First-principles data

Q: What does LDA give for an atomically thin sheet of Bi2Se2Te (two layers, parallel, Se over Te)?
A: The electron affinity is 5.09 eV.

Task: estimate the MACE-MPA-0 (machine-learned potential) result for Mn3Fe3Sn2 (P-6m2).
Answer: Hill-averaged shear modulus G_H 43.75 GPa, Young's modulus (Voigt–Reuss–Hill average) 109.4 GPa, C11 149.7 GPa, C12 63.61 GPa, C13 28.95 GPa and C33 125.3 GPa

Q: What does WC give for Re6WMo (P-6m2) (2 + 2 superlattice)?
A: The density of states within about 0.4 eV of the Fermi energy is 0.976 states/eV per atom.

Task: estimate the LAK result for RhYAs (I41md) (remark: doubtful: it includes the strain energy of another functional's geometry).
Answer: formation enthalpy -1.14 eV per atom